We ran transition-state theory on r2SCAN+rVV10 on (dimethylamino)trimethylsilane adsorbed on F-terminated amorphous Al2O3 (7.2 F nm⁻²) (1.11 nm² cell) (remark: not checked against measurements; one patch of a glass that a learned potential made; the slab has a lower form) and found that its activation energy of non-dissociative desorption at 250 °C (Arrhenius) is 1.74 eV, its log10 of the desorption prefactor of the molecularly adsorbed species in s⁻¹ at 250 °C is 19.8, its log10 of the molecular desorption rate constant in s⁻¹ at 150 °C is -1.0, its log10 of the molecular desorption rate constant in s⁻¹ at 250 °C is 3.0, its log10 of the molecular desorption rate constant in s⁻¹ at 350 °C is 5.7 and its log10 of the molecular desorption rate constant in s⁻¹ at 450 °C is 7.6. When dicarbonyl(cyclopentadienyl)(ethyl)ruthenium adsorbed on a full inhibitor layer of acetic acid (bound by AcOH + NH2* → C2H3O2* + NH3; 4.3 per nm²), less one molecule per cell, on amorphous Si3N4 with 4.3×10¹⁴ cm⁻² NH2 and 4.3×10¹⁴ cm⁻² NH (1.16 nm² cell) is calculated with transition-state theory on optB88-vdW//r2SCAN+rVV10 (remark: not checked against measurements; one patch of a glass that a learned potential made; the slab has a lower form; with estimated vibrations), the activation energy of non-dissociative desorption at 250 °C (Arrhenius) is 0.91 eV, the log10 of the molecular desorption rate constant in s⁻¹ at 150 °C is 7.0, the log10 of the molecular desorption rate constant in s⁻¹ at 250 °C is 9.1 and the log10 of the molecular desorption rate constant in s⁻¹ at 350 °C is 10.5. When Mo(CO)6 adsorbed on a full inhibitor layer of CF3COOH (bound by CF3COOH + OH* → C2O2F3* + H2O; 3.4 per nm²), less one molecule per cell, on a-SiO2 slab with 4.1 surface OH per nm² (1.45 nm² cell) is calculated with transition-state theory on ωB97M-V//r2SCAN+rVV10 (remark: not checked against measurements; one patch of a glass that a learned potential made; the slab has a lower form; with estimated vibrations), the activation energy of non-dissociative desorption at 250 °C (Arrhenius) is 0.58 eV, the log10 of the molecular desorption rate constant in s⁻¹ at 150 °C is 9.5, the log10 of the molecular desorption rate constant in s⁻¹ at 250 °C is 10.9 and the log10 of the molecular desorption rate constant in s⁻¹ at 350 °C is 11.7. We ran transition-state theory on r2SCAN+rVV10 on (benzene)(1,3-cyclohexadiene)ruthenium adsorbed on clean Co(0001) (0.84 nm² cell) (remark: crowded by its periodic images; the adsorbed molecule has a nearly broken bond) and found that its activation energy of non-dissociative desorption at 250 °C (Arrhenius) is 2.36 eV, its log10 of the desorption prefactor of the molecularly adsorbed species in s⁻¹ at 250 °C is 17.7, its log10 of the molecular desorption rate constant in s⁻¹ at 150 °C is -10.4, its log10 of the molecular desorption rate constant in s⁻¹ at 250 °C is -5.0, its log10 of the molecular desorption rate constant in s⁻¹ at 350 °C is -1.3 and its log10 of the molecular desorption rate constant in s⁻¹ at 450 °C is 1.2. When MoCl5 adsorbed on hydroxylated m-ZrO2(-111) with 4.5 bridging OH/nm² (1.33 nm² cell) is calculated with transition-state theory on optB88-vdW//r2SCAN+rVV10 (remark: not checked against measurements; includes a rearrangement of the surface), the activation energy of non-dissociative desorption at 250 °C (Arrhenius) is 2.89 eV, the log10 of the molecular desorption rate constant in s⁻¹ at 150 °C is -16.6, the log10 of the molecular desorption rate constant in s⁻¹ at 250 °C is -10.0, the log10 of the molecular desorption rate constant in s⁻¹ at 350 °C is -5.6 and the log10 of the molecular desorption rate constant in s⁻¹ at 450 °C is -2.4. We ran transition-state theory on r2SCAN+rVV10 on MoCl5 adsorbed on a full inhibitor layer of butylphosphonic acid (bound by BuPO3H2 + H* → PC4H10O3* + H2; 5.1 per nm²) on Si(100)-(2×1), with one H on each dimer atom (1.18 nm² cell) (remark: not checked against measurements; with estimated vibrations) and found that its activation energy of non-dissociative desorption at 400 °C (Arrhenius) is 0.60 eV, its log10 of the desorption prefactor of the molecularly adsorbed species in s⁻¹ at 400 °C is 16.5, its log10 of the molecular desorption rate constant in s⁻¹ at 250 °C is 10.7, its log10 of the molecular desorption rate constant in s⁻¹ at 400 °C is 12.1 and its log10 of the molecular desorption rate constant in s⁻¹ at 550 °C is 12.9. We ran transition-state theory on optB88-vdW//r2SCAN+rVV10 on acetic acid adsorbed on clean Pt(111) (1.07 nm² cell) (remark: not checked against measurements; its electronic state is in doubt) and found that its activation energy of non-dissociative desorption at 250 °C (Arrhenius) is 0.62 eV, its log10 of the molecular desorption rate constant in s⁻¹ at 150 °C is 9.1, its log10 of the molecular desorption rate constant in s⁻¹ at 250 °C is 10.5, its log10 of the molecular desorption rate constant in s⁻¹ at 350 °C is 11.5 and its log10 of the molecular desorption rate constant in s⁻¹ at 450 °C is 12.1. We ran transition-state theory on r2SCAN+rVV10 on TiI4 adsorbed on clean Ru(0001) (1.01 nm² cell) and found that its activation energy of non-dissociative desorption at 250 °C (Arrhenius) is 5.54 eV, its log10 of the desorption prefactor of the molecularly adsorbed species in s⁻¹ at 250 °C is 18.0, its log10 of the molecular desorption rate constant in s⁻¹ at 150 °C is -48.0, its log10 of the molecular desorption rate constant in s⁻¹ at 250 °C is -35.4, its log10 of the molecular desorption rate constant in s⁻¹ at 350 °C is -26.8 and its log10 of the molecular desorption rate constant in s⁻¹ at 450 °C is -20.7. When bis(ethylcyclopentadienyl)ruthenium adsorbed on a full inhibitor layer of acetylacetone (enol) (bound by Hacac → C5H7O2* + ½ H2; 2.7 per nm²) on clean W(110) (1.48 nm² cell) is calculated with transition-state theory on r2SCAN+rVV10 (remark: not checked against measurements; with estimated vibrations), the activation energy of non-dissociative desorption at 250 °C (Arrhenius) is 0.68 eV, the log10 of the desorption prefactor of the molecularly adsorbed species in s⁻¹ at 250 °C is 18.2, the log10 of the molecular desorption rate constant in s⁻¹ at 150 °C is 10.1, the log10 of the molecular desorption rate constant in s⁻¹ at 250 °C is 11.7 and the log10 of the molecular desorption rate constant in s⁻¹ at 350 °C is 12.7. We ran transition-state theory on HSE06-D3(BJ)//r2SCAN+rVV10 on tricarbonyl(trimethylenemethane)ruthenium adsorbed on amorphous WO3 surface bearing 4.1 OH groups per square nanometer, a model of the native oxide on W metal (1.46 nm² cell) (remark: not checked against measurements; one patch of a glass that a learned potential made) and found that its activation energy of non-dissociative desorption at 250 °C (Arrhenius) is 0.52 eV, its log10 of the molecular desorption rate constant in s⁻¹ at 150 °C is 10.9, its log10 of the molecular desorption rate constant in s⁻¹ at 250 °C is 12.1 and its log10 of the molecular desorption rate constant in s⁻¹ at 350 °C is 12.9. We ran transition-state theory on optB88-vdW//r2SCAN+rVV10 on bis(tert-butylimido)bis(dimethylamido)molybdenum adsorbed on a full inhibitor layer of trimethoxy(propyl)silane (bound by Si(nPr)(OMe)3 → SiC5H13O2* + CH2O* + ½ H2; 2.0 per nm²) on clean Mo(110) (1.54 nm² cell) (remark: not checked against measurements; with estimated vibrations) and found that its activation energy of non-dissociative desorption at 250 °C (Arrhenius) is 1.04 eV, its log10 of the molecular desorption rate constant in s⁻¹ at 150 °C is 7.3, its log10 of the molecular desorption rate constant in s⁻¹ at 250 °C is 9.7 and its log10 of the molecular desorption rate constant in s⁻¹ at 350 °C is 11.3. We ran transition-state theory on r2SCAN+rVV10 on bis(cyclopentadienyl)ruthenium adsorbed on a full inhibitor layer of pyridine (bound by pyridine → C5H4N* + ½ H2; 4.7 per nm²) on clean Cu(111) (1.48 nm² cell) (remark: not checked against measurements; with estimated vibrations) and found that its activation energy of non-dissociative desorption at 250 °C (Arrhenius) is 0.49 eV, its log10 of the desorption prefactor of the molecularly adsorbed species in s⁻¹ at 250 °C is 16.3, its log10 of the molecular desorption rate constant in s⁻¹ at 150 °C is 10.4, its log10 of the molecular desorption rate constant in s⁻¹ at 250 °C is 11.6 and its log10 of the molecular desorption rate constant in s⁻¹ at 350 °C is 12.3. When bis(ethylcyclopentadienyl)ruthenium adsorbed on a full inhibitor layer of 1-hexyne (bound by BuCCH → C6H9* + ½ H2; 5.6 per nm²), less one molecule per cell, on TiN (100), bare (1.78 nm² cell) is calculated with transition-state theory on optB88-vdW//r2SCAN+rVV10 (remark: not checked against measurements; its electronic state is in doubt; with estimated vibrations), the activation energy of non-dissociative desorption at 250 °C (Arrhenius) is 0.78 eV, the log10 of the molecular desorption rate constant in s⁻¹ at 150 °C is 9.0, the log10 of the molecular desorption rate constant in s⁻¹ at 250 °C is 10.8 and the log10 of the molecular desorption rate constant in s⁻¹ at 350 °C is 11.9. We ran transition-state theory on optB88-vdW//r2SCAN+rVV10 on TiCl4 adsorbed on a full inhibitor layer of bis(dimethylamino)dimethylsilane (bound by SiMe2(NMe2)2 + H* → SiC4H12N* + C2H7N; 2.0 per nm²) on a-TiO2 slab with 4.1 surface OH per nm² (1.46 nm² cell) (remark: not checked against measurements; one patch of a glass that a learned potential made; with estimated vibrations) and found that its activation energy of non-dissociative desorption at 250 °C (Arrhenius) is 0.63 eV, its log10 of the molecular desorption rate constant in s⁻¹ at 150 °C is 8.6, its log10 of the molecular desorption rate constant in s⁻¹ at 250 °C is 10.1 and its log10 of the molecular desorption rate constant in s⁻¹ at 350 °C is 11.1. When HfCl4 adsorbed on a full inhibitor layer of (dimethylamino)trimethylsilane (bound by SiMe3(NMe2) + H* → SiC3H9* + C2H7N; 2.7 per nm²), less one molecule per cell, on Mo native oxide, modeled as a-MoO3 with 4.1 OH/nm² (1.46 nm² cell) is calculated with transition-state theory on HSE06-D3(BJ)//r2SCAN+rVV10 (remark: not checked against measurements; one patch of a glass that a learned potential made; with estimated vibrations), the activation energy of non-dissociative desorption at 250 °C (Arrhenius) is 1.04 eV, the log10 of the molecular desorption rate constant in s⁻¹ at 150 °C is 4.6, the log10 of the molecular desorption rate constant in s⁻¹ at 250 °C is 7.0 and the log10 of the molecular desorption rate constant in s⁻¹ at 350 °C is 8.6.